First-principles data

| compound | space group | case | method | remark | result |
|---|---|---|---|---|---|
| Y2ScZr3N6 | C2/m, #12 | neutral vacant nitrogen site (VN) (site 2 of 2), 36-site supercell | HSE06 | - | mean density of states in a window of roughly ±0.4 eV centred on EF 0.204 states/eV per atom |
| rutile SnO2 | P42/mnm | Na substituting for Sn, 6.25% Na | r²SCAN+D3(BJ) | - | total spin magnetic moment of the cell 3 μB; highest spin moment of any atom 0.483 μB |
| InAlGaNAs2 | P1 | - | r²SCAN | doubtful: it includes the strain energy of another functional's geometry | ΔE_mix vs. Cm InAl2NAs2 and Cm InGa2NAs2 13.41 meV per atom |
| Cd3Hg3S5Te | P3m1 | neutral Cd vacancy (site 2 of 3), 36-atom cell, from the pure elements | r²SCAN+D3(BJ)+SOC | doubtful: it includes the strain energy of another functional's geometry | energy of formation 4.1 eV |
| GaAlO3 | Cm, #8 | chlorine-for-oxygen substitution (ClO) (site 1 of 9), 1 in every 27 substituted | LDA | doubtful: it includes the strain energy of another functional's geometry | substitutional energy 8.1 eV |
| L12 TiIr3 | - | tungsten-for-titanium substitution (WTi), 1 in every 8 substituted | TM | - | mean density of states in a window of roughly ±0.4 eV centred on EF 0.648 states/eV per atom |
| TiCu3AgAl | Amm2 | - | r²SCAN | - | crystallographic density Dx 7.542 g/cm^3; avg. NN distance rNN 2.578 Å; lattice parameter a 4.377 Å; lattice parameter b 4.430 Å; unit-cell edge length c 8.479 Å; mean Cu–neighbor distance (14 nearest neighbors) 2.784 Å |
| Ti6PdSb | Pm-3, #200 | - | HSE06 | - | formation energy from the elements -0.4 eV per atom |